Within r2SCAN meta-GGA, substitutional Si on the Hf site (Si_Hf) in monoclinic HfO2 (P2_1/c) (defect charge of -2) is found to have an off-center displacement of Si of 0.49 Å.

Within rev-vdW-DF2, atomic iodine adsorbed as a layer on Al/Sc-terminated Al3Sc(111) (1.16 nm² of surface per periodic cell) (remark: not checked against measurements) is found to have an adsorbate formation energy averaged over the layer, 6.0 nm⁻², with the chemical potential set by I2(g) of -1.75 eV, an adsorbate formation energy averaged over the layer, 6.9 nm⁻², with the chemical potential set by I2(g) of -1.68 eV and an adsorbate formation energy averaged over the layer, 7.7 nm⁻², with the chemical potential set by I2(g) of -1.51 eV.

An O atom (bonded to 3 Ga; 2.82 Å from the defect) at an O vacancy holding one H (charge -1; as H on metal; the missing O was bonded to 3 In and 1 Ga; nearest metals Ga at 1.9 Å, In at 2.6 Å, In at 2.7 Å, In at 3.1 Å and Ga at 3.2 Å) in low-density amorphous structure of InGaZnO4 at 5.53 grams per cubic centimetre was studied in HSE06 on r²SCAN geometries (remark: such values missed their lab check; a learned potential made the glass; metals trap two of the electrons, and in HSE06 such forms are almost never as stable as charge +1; includes a lasting rearrangement of the glass), where its C_Q (e²qQ/h) of ¹⁷O equals 6.00 MHz.

Within r2SCAN meta-GGA, an In atom (with a share of the trapped electrons; neighbours O at 2.06, 2.14, 2.20 and 2.28 Å; nearest metal In at 2.74 Å; 3.97 Å from the defect) at interstitial H (charge -1; as a hydroxyl; nearest metals In at 2.6 Å, Ga at 2.7 Å, In at 2.8 Å, In at 2.9 Å and In at 2.9 Å) in a-In–Ga–Zn–O with cation ratio In:Ga:Zn = 2:2:1 (remark: a learned potential made the glass; the structure isn't a minimum in HSE06; metals trap two of the electrons, and in HSE06 such forms are almost never as stable as charge +1; includes a lasting rearrangement of the glass) is found to have a defect-induced increase in the s-electron population of the atom's sphere of 0.08.

An O atom (bonded to 2 In and 1 Zn; 1.86 Å from the defect) at interstitial H (charge +1; as a hydroxyl; nearest metals Zn at 2.4 Å, Zn at 2.5 Å, Zn at 2.6 Å, In at 2.8 Å and In at 3.6 Å) in amorphous In-Ga-Zn oxide (In:Ga:Zn = 4:2:3) was studied in HSE06 on r²SCAN geometries (remark: such values missed their lab check; a learned potential made the glass; includes a lasting rearrangement of the glass), where its C_Q (e²qQ/h) of ¹⁷O equals 4.39 MHz.

Within HSE06 on r²SCAN geometries, an O atom (bonded to 3 In and 1 Ga; 3.98 Å from the defect) at interstitial H (charge -1; as a hydroxyl; nearest metals In at 2.6 Å, In at 2.6 Å, In at 2.7 Å, Ga at 2.8 Å and Ga at 2.9 Å) in amorphous indium-gallium oxide (3:1 In:Ga) (remark: such values missed their lab check; a learned potential made the glass; it may ionize in a larger cell; metals trap two of the electrons, and in HSE06 such forms are almost never as stable as charge +1) is found to have a C_Q (e²qQ/h) of ¹⁷O of -2.29 MHz.

Within r²SCAN+rVV10, Al3 cluster on Cu(100) (lowest-energy flat-lying configuration) is found to have a minimum intra-cluster Al-Al bond length of 2.59 Å, a shortest distance to a surface Cu atom of 2.40 Å, a net Hirshfeld spin moment of the cluster of 0.0 μB and a metal–support adhesion energy of the whole cluster, with the free cluster held in its adsorbed shape (positive if bound) of 8.33 eV.

a slab model of the monoclinic ZrO2 (-111) surface (P21/c, free-standing, 6 cation layers) (bare, doped with 1 Ge for Zr per 44 Å² cell, dopants in the outermost cation layer) was studied in PBEsol on r²SCAN+rVV10 geometries (remark: not checked against measurements), where its solution energy (rutile GeO2 consumed, monoclinic ZrO2 formed) equals 0.502 eV per Ge and its change in E_vac(dopant side) − E_vac(far side) due to doping equals -0.11 eV.

The etch step (*O)2Si(OH)2 + H2O(g) → (*O)Si(OH)3 + *OH (H2O breaking the Si-O back bond; once the site has reacted with 1 H2O) on amorphous SiO2 with 4.1 OH per nm² (at the Si that starts bonded to O at 1.62, O at 1.63, O at 1.63 and O at 1.64 Å, whose 1.63 Å bond breaks, 1.45 nm² cell) was studied in r²SCAN+rVV10 (remark: this method missed its lab check on barriers; a higher saddle may lie on the way; one patch of a glass that a learned potential made; one site of one small amorphous model; the surface is metastable, as it has a lower form), where its forward barrier from the adsorbed state equals 1.77 eV, its transition-state energy relative to the separated reactants equals 0.98 eV and its back-reaction barrier equals 1.43 eV.

*CH3CO + *O → *CH2CO + *OH on Ni(111) was studied in r²SCAN+rVV10//rev-vdW-DF2 (remark: the same calculation in rev-vdW-DF2 missed its lab check; the barrier may be too low, as DFT didn't follow the whole path), where its E_act vs. separately adsorbed reactants equals 0.98 eV.

Within HSE06 hybrid DFT, an O vacancy holding one H (charge 0; as H on metal; the missing O was bonded to 2 In and 1 Ga; nearest metals Ga at 1.6 Å, In at 2.2 Å, In at 2.7 Å, Ga at 3.1 Å and Ga at 3.4 Å) in amorphous In-Ga oxide (In:Ga = 1:2) (remark: not checked against measurements; a learned potential made the glass) is found to have a relative energy referenced to the average of the two adjacent charge states (if positive, not stable at any Fermi level) of 0.71 eV.

the CH3O-covered Si-terminated TiSi(210) surface (cell axes b < c < a) (0.97 nm² of surface per periodic cell) was studied in r²SCAN+rVV10//rev-vdW-DF2 (remark: not checked against measurements), where its mean energy of formation per adspecies at a surface density of 9.2 nm⁻², relative to CH4(g), H2O(g) and H2(g) equals 0.33 eV and its mean energy of formation per adspecies at a surface density of 10.3 nm⁻², relative to CH4(g), H2O(g) and H2(g) equals 0.48 eV.

WTe2 (Pmn2_1) (r2SCAN-optimized geometry with lattice parameters a < b < c) was studied in r²SCAN + spin-orbit coupling + Boltzmann transport with a constant mean free path (remark: the same calculation in r2SCAN missed its lab check; without dispersion, so weakly bound layers or chains may lie too far apart; its Fermi surface is small, so slight doping could change this greatly; so anisotropic that a polycrystal's value can lie far from the mean), where its ordinary Hall coefficient for B ∥ a and ω_cτ ≪ 1 at 295 K (R_H < 0 for electrons) equals -5.44 ×10⁻¹⁰ m³/C, its ordinary Hall coefficient R_0 at 295 K in a weak field parallel to b (negative for electron-like carriers) equals -122 ×10⁻¹⁰ m³/C, its ordinary Hall resistivity per unit field ρ_H/B at 295 K for weak B along c (negative for electron-like conduction) equals -146 ×10⁻¹⁰ m³/C and its ordinary Hall coefficient R_0 in the weak-field limit at 295 K, averaged over directions (negative for electron-like carriers) equals -91.3 ×10⁻¹⁰ m³/C.

Within LAK on r²SCAN geometries, a Zn atom (neighbours O at 1.94, 1.95, 2.05, 2.28 and 2.28 Å; nearest metal Zn at 2.76 Å; 4.37 Å from the defect) at an O vacancy (charge +1; the missing O was bonded to 2 Ga and 1 Zn; nearest metals Ga at 1.6 Å, Zn at 2.6 Å, Ga at 2.7 Å, Ga at 3.1 Å and Zn at 3.2 Å) in amorphous gallium-zinc oxide (1:1 Ga:Zn) (remark: not checked against measurements; a learned potential made the glass; the isotropic part lacks core polarization; this form is never the stable one in HSE06) is found to have an isotropic ⁶⁷Zn hyperfine coupling constant of 13.0 MHz, a zinc-67 principal hyperfine parameter A of smallest magnitude of 12.1 MHz, an intermediate-magnitude principal component of the zinc-67 hyperfine interaction of 12.5 MHz and a largest-magnitude principal value of the ⁶⁷Zn hyperfine tensor of 14.3 MHz.

Within DFT-LDA, defective BaTiO3 in the perovskite structure with 1 O vacancy and 2 Ti-site Al per 8 f.u. (most stable configuration found, fully relaxed, P4mm symmetry, pseudocubic a ≤ b ≤ c) (remark: not checked against measurements; the cell is polar, so this may be a frozen ferroelectric's response; includes local shifts around the defects) is found to have a point-charge polarization with formal ionic charges of 12.4 μC cm⁻².

Within RPBE + defect scattering theory, substitutional N (N_Si) in the off-centre configuration in VSi2 (P6_222) (remark: not checked against measurements; only the initial slope, as a whole at.% may add far less) is found to have an average residual resistivity per at.% over crystal directions, dilute limit of 63.0 μΩ cm per at.%.

Pd9Zr5P7 (Amm2) (relaxed using the r2SCAN functional, a the shortest axis and b the longest) was studied in LAK + Boltzmann transport with a constant mean free path (remark: not checked against measurements), where its transverse orbital magnetoresistance ratio averaged over three axes for field times mean free path of 100 T nm equals 3.0 %, its transverse orbital magnetoresistance ratio averaged over three axes for field times mean free path of 1000 T nm equals 66 %, its longitudinal orbital MR (three-axis average, field × mean free path = 100 T nm) equals 1.4 % and its longitudinal orbital MR (three-axis average, field × mean free path = 1000 T nm) equals 22 %.

Within r2SCAN meta-GGA, substitutional Mg on the Al site (Mg_Al) in alpha-Al2O3 (defect charge of -1) is found to have a nearest-neighbor Mg–O distance (3 O atoms) of 1.95 Å, a Mg–O bond-stretching stiffness for each of the 3 O atoms closest to Mg of 6.8 eV/Å², a Mg–O distance (4th to 6th nearest O atoms) of 2.08 Å and a k_stretch(Mg–O) for the 4th–6th nearest O of 1.8 eV/Å².

Within r²SCAN+rVV10, antipolar orthorhombic (Pbca) HfO2 with V on 3.12% of the cation sites and N on 1.56% of the anion sites (stress-free, one quasi-random Hf31VO63N cell) is found to have a cell volume divided by the number of cation sites of 32.72 Å3.

gaseous RhHCl (name: chlorohydridorhodium) was studied in ωB97M-V without VV10//ωB97X-D3(BJ) (remark: not checked against measurements), where its mean static electronic polarizability ⟨α⟩ equals 7.48 Å3.

the gas-phase reaction CH3CH(OH)CH2NCH2 → CH3CH(CH2)OH + CH2N was studied in rev-vdW-DF2//PBE0-D3(BJ) (remark: not checked against measurements), where its ΔH_298K of reaction equals 314.3 kJ/mol.

the gas-phase protolysis CoCp(CO)2 + HCl → CoCl(CO)2 + CpH was studied in CCSD(T)//ωB97X-D3(BJ) (remark: the same calculation in ωB97M-V missed its lab check on transition metals' reaction enthalpies), where its 298 K reaction enthalpy equals 118.5 kJ/mol.

an additional potassium atom in the amorphous MgAl2O4 matrix (E_F at midgap) was studied in DD-PBE0 on r²SCAN geometries (remark: not checked against measurements; a learned potential made the glass), where its energetically favoured charge state equals 1 e.

Within ωB97M-V/SMD//B3LYP-D4, the aqueous cleavage of the Si-O bond of Si(NHSiH3)(OSiH3)(OH)-OSiH3 (a cluster model of silicon oxynitride) by HF2⁻ (3 further explicit waters, etchant at 1 mol/L, associative path) (remark: this method missed its lab check) is found to have a gas-phase electronic component of the free-energy barrier at 25 °C of -107.1 kJ/mol, an implicit solvation contribution to the free energy barrier at 25 °C of 75.5 kJ/mol, a ΔZPE‡ at 25 °C of 13.6 kJ/mol, a thermal enthalpy contribution to the Gibbs free energy of activation at 25 °C of -2.9 kJ/mol and an entropic component of the activation free energy (−TΔS, 25 °C) of 62.4 kJ/mol.